Computed values

[DFT (r2SCAN)] Zr3CN in R3c, rhombohedral: D(E) averaged from about 0.4 eV below to about 0.4 eV above E_F = 0.579 states/eV per atom